Simulation summary

compound & case & method & remark & result \\
\hline
bare Ru(0001) slab & reaction [C4H4S]* + Ru(tmm)(CO)3 → [C4H4S]Ru(tmm)(CO)2* + CO (Ru(tmm)(CO)3 = tricarbonyl(trimethylenemethane)ruthenium) at a full inhibitor layer of thiophene (bound by thiophene → C4H4S*; 2.5 per nm²), less one molecule per cell,, 1.57 nm² supercell & optB88-vdW//r2SCAN+rVV10 & not checked against measurements; other bonds change too & energy of the adsorbed products relative to the separated reactants -2.25 eV; ΔE, separated reactants → separated products -0.96 eV \\
dried amorphous SiO2, with strained, exposed Si and 1.4 free OH per nm² & reaction Ru(tmm)(CO)3 → Ru(tmm)(CO)2* + CO (Ru(tmm)(CO)3 = tricarbonyl(trimethylenemethane)ruthenium), 1.45 nm² cell & rev-vdW-DF2//r2SCAN+rVV10 & not checked against measurements; one patch of a glass that a learned potential made; the slab has a lower form & energy of the adsorbed products relative to the separated reactants 0.88 eV; ΔE, separated reactants → separated products 1.01 eV; energy of desorption of the volatile product 0.14 eV \\
bare Mo(110) slab & reaction MoOCl4 → MoOCl3* + Cl* at a full inhibitor layer of aniline (bound by aniline → C6H6N* + ½ H2; 2.6 per nm²), less one molecule per cell,, 1.54 nm² supercell & optB88-vdW//r2SCAN+rVV10 & not checked against measurements; its electronic state is in doubt & energy of the adsorbed products relative to the separated reactants -5.83 eV \\
the reaction RuCl2(CO)3* → RuCl(CO)3* + Cl* on Ru/Si-terminated CsCl-type RuSi(110) & - & RPBE//rev-vdW-DF2 & this method puts whole depositions too far uphill & reaction energy with each species adsorbed separately -0.24 eV \\
I atom transfer from adsorbed SiI2N(CH3)2 to the Si-terminated NbSi2(10-12) surface, leaving SiIN(CH3)2* & - & RPBE//rev-vdW-DF2 & not checked against measurements & reaction energy with each species adsorbed separately -0.69 eV \\
MoO2I2(ads) → MoO2I(ads) + I(ads) on hexagonal MoSi2(10-11) (Si termination) & - & RPBE//rev-vdW-DF2 & this method puts whole depositions too far uphill; the surface itself rearranges & reaction energy with each species adsorbed separately -0.54 eV \\
loss of one O atom from adsorbed RhO(CH2CHCH2) to the Rh(111) surface, leaving Rh(CH2CHCH2)* and O* & - & r2SCAN+rVV10//rev-vdW-DF2 & this method puts whole depositions too far uphill; the slab's lower magnetic state isn't used & reaction energy with each species adsorbed separately -0.02 eV \\